Computed values

At the GGA-PBEsol level, K2Nb2Si3O12 (space group P213) shows an ε_s of 17.7.